Calculated properties

potassium hexachloromolybdate(IV) (K2MoCl6) (space group Fm-3m), biaxially strained by +0.75% in the (111) plane by PBEsol => magnetization M 0.2 μB/atom
ordered Ga0.25Al0.75N (space group P-43m), strained +1.8% in shear between [001] and [110] by CHGNet 0.3.0 (machine-learned potential) (remark: without LO-TO splitting) => maximum zone-center phonon frequency (no LO-TO splitting) 640 cm^-1